## amorphous InGaZnO4 (cooled at 270 K/ps), In atom (bonded to 4 O; to 5 O without the defect; 2.55 Å from the defect) at an O vacancy (charge 0; the missing O was bonded to 1 In and 2 Zn; nearest metals Zn at 1.7 Å, Zn at 1.7 Å, In at 2.5 Å, Ga at 3.6 Å and Zn at 3.6 Å)
r2SCAN results
remark: such values missed their lab check, which had only other elements; a learned potential made the glass
¹¹⁵In quadrupolar coupling constant C_Q: -319 MHz
EFG asymmetry parameter η: 0.56